Compound & Case & Method & Remark & Result \\
\hline
uncovered (0001) face of ruthenium & band of the antisymmetric deformation of CH3 bonded to O (2 modes per cell) at the reacting site before the step OMe* → H2C=O* + H* (earlier: OMe is adsorbed alone), 1.0 nm² supercell & GGA-PBEsol & not checked against measurements & infrared intensity per cell for polarization perpendicular to the surface 0.0 km/mol \\
clean NiAl(110) surface & surface Al atom (bonded to 6 Ni and 4 Al, and to Cl and W of the adsorbate; 0.1 Å above the adsorbate-free surface's top heavy atom) beside intact adsorbed WCl6, θ = 1.08 nm⁻² & PBEsol ΔSCF on r²SCAN+rVV10 geometries & its lab check passed, but had no case like this; partly dissociated, with a bond stretched by over 18%; may be in another magnetic state; its calibration, in a metal, may not carry over; at best metastable, as a reacted form is lower & BE(Al 2p3/2) relative to the Fermi edge with single-line experimental calibration 72.82 eV \\
amorphous Ga-Zn oxide (Ga:Zn = 1:5) & O atom (bonded to 1 Ga and 3 Zn; 2.95 Å from the defect) at interstitial H (charge +1; as a hydroxyl; nearest metals Zn at 2.3 Å, Zn at 2.3 Å, Zn at 2.5 Å, Zn at 2.6 Å and Zn at 2.6 Å) & r²SCAN & not checked against measurements; a learned potential made the glass; without the cell's charged background, about 0.2 eV higher per unit of positive charge; with the core hole its sign may differ & O 1s BE shift (initial state only) vs. mean O BE of the defect-free film 0.33 eV; defect-induced initial-state shift in the O 1s binding energy of the same atom 0.30 eV \\
an N vacancy with added 2 H near the interface of pseudomorphic Al0.25Ga0.75N on GaN(0001) & 1.0 Å into the Al0.25Ga0.75N from interface 1, the Ga face, (0001), of GaN against Al0.25Ga0.75N & HSE & one site in one model; not checked against measurements & total detachment energy of 2 H to free atoms at unchanged charge state +3 5.14 eV; total detachment energy of 2 H to free atoms at unchanged charge state +2 3.36 eV; total detachment energy of 2 H to free atoms at unchanged charge state +1 4.06 eV; total detachment energy of 2 H to free atoms at unchanged charge state 0 3.80 eV; total detachment energy of 2 H to free atoms at unchanged charge state -1 3.80 eV; energy released on binding 2 free H atoms, E$_F$ = E$_{VBM}$ of GaN 5.14 eV \\